Calculated properties

[r²SCAN] Hf2IrB2 (P4/mbm, no. 127): modulus of rigidity (G) = 176 GPa, Young's modulus E = 427 GPa
[r²SCAN] Gd2Ni3B6 (Cmmm): modulus of rigidity (G) = 143 GPa, Young's modulus E = 344 GPa
[r²SCAN] BaCdBiSb (I4/mmm): modulus of rigidity (G) = 24 GPa, Young's modulus E = 59 GPa
[r²SCAN] ScNi4Be (Cmmm): modulus of rigidity (G) = 74 GPa, Young's modulus E = 193 GPa
[r²SCAN+rVV10] Tl3Ag2CuTe3 (P-62m): modulus of rigidity (G) = 13.8 GPa, Young's modulus E = 36.8 GPa
[r²SCAN] Nb2FeCoB2 (Pmc2_1, no. 26), nonmagnetic calculation: modulus of rigidity (G) = 149 GPa, Young's modulus E = 380 GPa
[r²SCAN] Be3B2O6 (R3, no. 146): modulus of rigidity (G) = 165 GPa, Young's modulus E = 392 GPa
[r²SCAN+rVV10] NiHg4 (Im-3m, no. 229), nonmagnetic calculation: modulus of rigidity (G) = 37 GPa, Young's modulus E = 96 GPa
[r²SCAN+rVV10] Cs3RbO2 (R3m, no. 160): modulus of rigidity (G) = 5 GPa, Young's modulus E = 14 GPa
[r²SCAN] Mn4Co4N (I4/mmm, no. 139): modulus of rigidity (G) = 103 GPa, Young's modulus E = 257 GPa
[r²SCAN] Lu3SnC (Pm-3m, no. 221): modulus of rigidity (G) = 77 GPa, Young's modulus E = 184 GPa
[r²SCAN+rVV10] BeBO2Br (P2_1, no. 4): modulus of rigidity (G) = 23 GPa, Young's modulus E = 54 GPa
[GGA-PBE] Mg2CuAlGe2 (P-4m2, no. 115): modulus of rigidity (G) = 15 GPa, Young's modulus E = 41 GPa
[r²SCAN] Cr2MnSi6 (Fmmm, no. 69): modulus of rigidity (G) = 129.8 GPa, Young's modulus E = 322 GPa
[r²SCAN+U] FeO(OH) (P2_12_12_1, no. 19): modulus of rigidity (G) = 94 GPa, Young's modulus E = 234 GPa
[r²SCAN] YFe3CoB4 (P21/m), no spin: modulus of rigidity (G) = 139 GPa, Young's modulus E = 352 GPa